Calculated properties

B2 Mg1 O7 U1 (Pbcm), calculated at 600 K / r2SCAN meta-GGA / lattice thermal conductivity (a): 2.4 W/(m K) / lattice thermal conductivity (b): 1.9 W/(m K) / lattice thermal conductivity (c): 1.6 W/(m K)
BaV3O8 (barium vanadium oxide) (P2_1/m), calculated at 300 K / r2SCAN+U / lattice thermal conductivity (a): 1.5 W/(m K) / lattice thermal conductivity (b): 2.3 W/(m K)
Rb2ScSi4O10F (I4/m), at 300 K / r2SCAN meta-GGA / lattice thermal conductivity (a): 1.9 W/(m K) / lattice thermal conductivity (b): 1.9 W/(m K) / lattice thermal conductivity (c): 2.2 W/(m K)
Ca1 Cs1 O9 P3 (Pnma), calculated at 300 K / r2SCAN meta-GGA / lattice thermal conductivity: 0.82 W/(m K) / isotopically pure lattice thermal conductivity: 0.82 W/(m K) / lattice thermal conductivity in 100 nm grains: 0.75 W/(m K) / lattice thermal diffusivity: 0.52 mm²/s / heat capacity weighted anharmonic linewidth percent of frequency: 3.2
Sr2GaTaO6 (I4/m), at 300 K / r2SCAN meta-GGA / lattice thermal conductivity: 3.4 W/(m K) / isotopically pure lattice thermal conductivity: 3.4 W/(m K) / lattice thermal conductivity in 100 nm grains: 3.3 W/(m K) / lattice thermal diffusivity: 1.3 mm²/s / heat capacity weighted anharmonic linewidth percent of frequency: 4.1
CoP2O6 (C2/c), at 600 K / r2SCAN+U / lattice thermal conductivity (a): 1.3 W/(m K) / lattice thermal conductivity (b): 1.6 W/(m K) / lattice thermal conductivity (c): 1.4 W/(m K)
Tb2Co(SO4)2(TeO3)2 (P-1), at 300 K / r2SCAN+U / lattice thermal conductivity: 2.3 W/(m K) / isotopically pure lattice thermal conductivity: 2.3 W/(m K) / lattice thermal conductivity in 100 nm grains: 1.8 W/(m K) / lattice thermal diffusivity: 1.1 mm²/s / heat capacity weighted anharmonic linewidth percent of frequency: 2.2
B5 Ca3 Cl1 H2 Na2 O18 S2 (C2/c), calculated at 300 K / r2SCAN meta-GGA / lattice thermal conductivity (a): 1.7 W/(m K)
Ba1 Mo2 O11 Se2 (Cmc2_1), calculated at 300 K / r2SCAN meta-GGA / lattice thermal conductivity (a): 1.4 W/(m K) / lattice thermal conductivity (b): 1.0 W/(m K) / lattice thermal conductivity (c): 1.1 W/(m K)
calcium thiocyanate (Ca(SCN)2) (C2/c), calculated at 300 K / r2SCAN meta-GGA / lattice thermal conductivity: 1.7 W/(m K) / isotopically pure lattice thermal conductivity: 1.7 W/(m K) / lattice thermal conductivity in 100 nm grains: 1.5 W/(m K) / lattice thermal diffusivity: 0.95 mm²/s / heat capacity weighted anharmonic linewidth percent of frequency: 2.9
barytocalcite barium calcium carbonate, calculated at 300 K / r2SCAN meta-GGA / lattice thermal conductivity (a): 1.5 W/(m K) / lattice thermal conductivity (b): 1.9 W/(m K)
B2 H4 Li2 O8 (P2_1/c), calculated at 300 K / r2SCAN+rVV10 / lattice thermal conductivity (a): 2.6 W/(m K)
Na2PdC2 (sodium palladium carbide) (P-3m1), calculated at 300 K / r2SCAN meta-GGA / lattice thermal conductivity (a): 2.3 W/(m K) / lattice thermal conductivity (b): 2.3 W/(m K) / lattice thermal conductivity (c): 15 W/(m K)
Ca3 Ge3 Mo2 O12 (Ia-3d), calculated at 600 K / r2SCAN+U / lattice thermal conductivity: 3.2 W/(m K) / isotopically pure lattice thermal conductivity: 3.2 W/(m K) / lattice thermal conductivity in 100 nm grains: 2.7 W/(m K) / lattice thermal diffusivity: 1.0 mm²/s / isochoric heat capacity: 3.09 MJ/(m³ K) / heat capacity weighted anharmonic linewidth percent of frequency: 2.9
Na2CaP4O12 (P4/nbm), at 300 K / r2SCAN meta-GGA / lattice thermal conductivity (a): 2.3 W/(m K) / lattice thermal conductivity (b): 2.3 W/(m K)
α-europium(II) metaborate, calculated at 300 K / r2SCAN meta-GGA / lattice thermal conductivity: 5.3 W/(m K) / isotopically pure lattice thermal conductivity: 5.6 W/(m K) / lattice thermal conductivity in 100 nm grains: 4.5 W/(m K) / lattice thermal diffusivity: 2.6 mm²/s / heat capacity weighted anharmonic linewidth percent of frequency: 2.7
copper(II) hydrogen selenite (Cu(HSeO3)2) (P2_1/c), calculated at 300 K / r2SCAN+rVV10 / lattice thermal conductivity (b): 3.1 W/(m K) / lattice thermal conductivity (c): 1.3 W/(m K)
Ba2PtH6 (barium platinum hydride) (Cmce), calculated at 300 K / r2SCAN meta-GGA / lattice thermal conductivity (a): 2.3 W/(m K)
potassium carbodiimide (K2CN2) (C2/m), calculated at 300 K / r2SCAN meta-GGA / lattice thermal conductivity: 3.4 W/(m K) / isotopically pure lattice thermal conductivity: 3.4 W/(m K) / lattice thermal conductivity in 100 nm grains: 2.9 W/(m K) / lattice thermal diffusivity: 1.9 mm²/s / heat capacity weighted anharmonic linewidth percent of frequency: 3.1
lutetium metaphosphate (LuP3O9) (Cc), calculated at 300 K / r2SCAN meta-GGA / lattice thermal conductivity: 1.2 W/(m K) / isotopically pure lattice thermal conductivity: 1.2 W/(m K) / lattice thermal conductivity in 100 nm grains: 1.0 W/(m K) / lattice thermal diffusivity: 0.65 mm²/s / heat capacity weighted anharmonic linewidth percent of frequency: 3.0
C2 Mg1 O6 Sr1 (R-3), calculated at 300 K / r2SCAN meta-GGA / lattice thermal conductivity: 2.8 W/(m K) / isotopically pure lattice thermal conductivity: 2.8 W/(m K) / lattice thermal conductivity in 100 nm grains: 2.4 W/(m K) / lattice thermal diffusivity: 1.2 mm²/s / heat capacity weighted anharmonic linewidth percent of frequency: 4.0
Bi1 O6 Sb1 Ti1 (P312), calculated at 300 K / r2SCAN meta-GGA / lattice thermal conductivity (a): 1.8 W/(m K) / lattice thermal conductivity (b): 1.8 W/(m K) / lattice thermal conductivity (c): 1.8 W/(m K)
Ta3Sb(PO4)6 (R3), at 300 K / r2SCAN meta-GGA / lattice thermal conductivity (a): 1.0 W/(m K) / lattice thermal conductivity (b): 1.0 W/(m K) / lattice thermal conductivity (c): 1.1 W/(m K)
ZnSeO4·H2O (C2/c), calculated at 300 K / r2SCAN meta-GGA / lattice thermal conductivity (a): 3.5 W/(m K) / lattice thermal conductivity (b): 2.9 W/(m K) / lattice thermal conductivity (c): 2.9 W/(m K)